| crystal | functional | remark | rate constant k(25 °C) per path for hops along the step's lower edge [s⁻¹] | rate constant k(100 °C) per path for hops along the step's lower edge [s⁻¹] | rate constant k(250 °C) per path for hops along the step's lower edge [s⁻¹] | rate constant k(400 °C) per path for hops along the step's lower edge [s⁻¹] |
|---|---|---|---|---|---|---|
| isolated Al adatom at a close-packed step edge of Cu(100) | transition-state theory on RPBE with r2SCAN+rVV10's prefactor | the same calculation in r2SCAN+rVV10 missed its lab check on barriers | 2.7e+07 | 3.1e+08 | 5.1e+09 | 2.4e+10 |
| single Rh adatom at an A-type step on Rh(111) | transition-state theory on RPBE with PBEsol's prefactor | the same calculation in r2SCAN+rVV10 missed its lab check on barriers | 18 | 3500 | 1.5e+06 | 4.1e+07 |